With r2SCAN+rVV10, we obtain for Hf3B4 (Immm) a shear modulus of 207 GPa and a Young's modulus of 475 GPa.

With r2SCAN meta-GGA, we obtain for C54 titanium disilicide (face: (0 0 1), rich: Si) a surface energy of the most stable (001) termination in the Si-rich limit of 1.85 J/m^2.